Calculated properties

NbMoWReSe8 (space group Pmm2), +1.5% biaxial strain in the (010) plane by HSE12 => density of states within about 0.4 eV of the Fermi energy 0.234 states/eV per atom
rhombohedral Hg₇S₆Te (space group R3̄m) by BLYP => density of states within about 0.4 eV of the Fermi energy 0.417 states/eV per atom
HfTiIn4Al6 (space group I-42m) by DFT-r2SCAN => density of states within about 0.4 eV of the Fermi energy 0.459 states/eV per atom
orthorhombic AuCoBa₂N₂ (space group Pmmm), in the unit cell of Ba₂CoCuN₂ by DFT-r2SCAN => density of states within about 0.4 eV of the Fermi energy 0.295 states/eV per atom, largest local spin magnetic moment μ_spin 1.342 Bohr magnetons
rhombohedral Sn₆AuAg₂Ni₃Pd₃ (space group R3), (101̄0)-plane biaxial strain: -2% by optPBE-vdW => density of states within about 0.4 eV of the Fermi energy 0.365 states/eV per atom
In3Ga3PSb5 (space group Pmm2), -1.2% biaxial strain in the (001) plane by N12-SX => density of states within about 0.4 eV of the Fermi energy 0.319 states/eV per atom
trigonal AlRuCo₇Ta₃ (space group P3m1) by DFT-r2SCAN => density of states within about 0.4 eV of the Fermi energy 1.063 states/eV per atom, spin polarization near the Fermi level -22.72 %, largest local spin magnetic moment μ_spin 1.738 Bohr magnetons
hexagonal VNbN₂ (space group P6̄m2) by DFT-r2SCAN => density of states within about 0.4 eV of the Fermi energy 0.184 states/eV per atom, energy per atom referenced to the Imm2 atomic arrangement 22.02 meV atom⁻¹
Ir8Li3MgGe4 (space group I4/mmm) by mBEEF => density of states within about 0.4 eV of the Fermi energy 0.228 states/eV per atom
tetragonal GaMoHf₄ (space group P4/mcc), in the unit cell of Hf₄FeGa by DFT-PBEsol => density of states within about 0.4 eV of the Fermi energy 0.939 states/eV per atom
rhombohedral Pd₄MgO₈ (space group R3̄m), [112̄0], [11̄00] shear strain component = +2.4% by DFT-PBEsol (remark: doubtful: the cells may differ in a second way, such as a distortion that only some of them made, so their differences needn't come from the stated change) => density of states within about 0.4 eV of the Fermi energy 0.505 states/eV per atom
LaY3Ag4O4 (space group I4mm), -1% biaxial strain in the (100) plane by AM05 => density of states within about 0.4 eV of the Fermi energy 0.233 states/eV per atom
rhombohedral In₃Ni₈Ag (space group R3m), (101̄0)-plane biaxial strain: +1% by DFT-r2SCAN => density of states within about 0.4 eV of the Fermi energy 1.052 states/eV per atom, E_strained − E_unstrained 1.492 meV atom⁻¹, average of the two in-plane principal stresses (tension taken as positive) 1.832 GPa
tetragonal V₂Ca₃O₇ (space group I4/mmm) by DFT-HSE06 => density of states within about 0.4 eV of the Fermi energy 0.215 states/eV per atom
orthorhombic Al₆Co₅ (space group Immm), ε_[100] = -0.8%, uniaxial by DFT-PBEsol => density of states within about 0.4 eV of the Fermi energy 0.462 states/eV per atom, E_strained − E_unstrained 0.740 meV atom⁻¹, uniaxial tensile stress (negative in compression) -2.403 GPa
TiMo3Se2Te6 (space group P3m1), -0.5% biaxial strain in the (0001) plane by mBEEF => density of states within about 0.4 eV of the Fermi energy 0.263 states/eV per atom
tetragonal CuRh₅Os₂ (space group I4/mmm), in the unit cell of Fe₂Rh₅Cu by mBEEF => density of states within about 0.4 eV of the Fermi energy 1.151 states/eV per atom
orthorhombic Al₃Cu₃Ni₃NbTi₂ (space group Imm2), P = 10 GPa by r2SCAN+rVV10 => density of states within about 0.4 eV of the Fermi energy 0.329 states/eV per atom
tetragonal Au₇Ru (space group I4/mmm) by DFT-HSE06 => density of states within about 0.4 eV of the Fermi energy 0.386 states/eV per atom, largest local spin magnetic moment μ_spin 2.055 Bohr magnetons
Mo2Ta2S3Te5 (space group P3m1) by PBEsol+SOC => density of states within about 0.4 eV of the Fermi energy 0.452 states/eV per atom, largest local spin magnetic moment μ_spin 0.058 Bohr magnetons, maximum magnitude of the site-projected orbital moment 0.010 Bohr magnetons
orthorhombic Pd₂Zr₃Si₃ (space group Cmcm), in the unit cell of Zr₃Co₂Si₃ by DFT-r2SCAN => density of states within about 0.4 eV of the Fermi energy 0.367 states/eV per atom
monoclinic Sn₃Pd₈ (space group C2/m), [100] axis strained by +4.5%, remaining dimensions unchanged by r2SCAN+D3(BJ)-ATM (remark: doubtful: the average over energy may be far from the value at the Fermi level itself, and can even change the other way) => density of states within about 0.4 eV of the Fermi energy 0.426 states/eV per atom
rhombohedral AlIn₆P₃As₄ (space group R3m), P = 3 GPa by DFT-HSE06 => density of states within about 0.4 eV of the Fermi energy 0.319 states/eV per atom
trigonal Al₃Ni₂Ru₄Ti₃ (space group P3̄m1), P3̄m1 configuration, 67% heteroatomic pairs by PBEsol+SOC => density of states within about 0.4 eV of the Fermi energy 0.492 states/eV per atom
orthorhombic Ni₇PtCuRu₃ (space group Pmmm), in the unit cell of Fe₃CuPtNi₇ by DFT-HSE06 => density of states within about 0.4 eV of the Fermi energy 0.963 states/eV per atom
Sn3Si5C6Ge2 (space group P3m1), +1.6% biaxial strain in the (0001) plane by rev-vdW-DF2 => density of states within about 0.4 eV of the Fermi energy 0.129 states/eV per atom, E_strained − E_unstrained 6.092 meV atom⁻¹, average of the two in-plane principal stresses (tension taken as positive) 4.040 GPa
trigonal Y₂SrS₃ (space group P3̄m1), P3m1 configuration, 33% heteroatomic pairs by DFT-PBEsol (remark: doubtful: a label or description may not fit the structure that was computed) => density of states within about 0.4 eV of the Fermi energy 0.341 states/eV per atom, total energy with respect to the P3̄m1 configuration with 33% unlike-atom pairs 3.023 meV atom⁻¹
monoclinic Co₈AgNiPt₂ (space group P2/m), in the unit cell of Pt₂NiAgCu₈ by DFT-r2SCAN => density of states within about 0.4 eV of the Fermi energy 0.801 states/eV per atom, spin polarization near the Fermi level -69.54 %, largest local spin magnetic moment μ_spin 2.085 Bohr magnetons
monoclinic Y₃La₃P₂As₄ (space group C2) by v2-sregTM => density of states within about 0.4 eV of the Fermi energy 0.118 states/eV per atom
orthorhombic Al₆InZnCo₈ (space group Fmmm) by optPBE-vdW => density of states within about 0.4 eV of the Fermi energy 0.460 states/eV per atom
monoclinic Ga₂In₂Au₇ (space group C2/m) by DFT (LDA) => density of states within about 0.4 eV of the Fermi energy 0.279 states/eV per atom
rhombohedral Pt₃PdSe₈ (space group R3̄), (0001)-plane biaxial strain: +2.4% by optB88-vdW => density of states within about 0.4 eV of the Fermi energy 0.645 states/eV per atom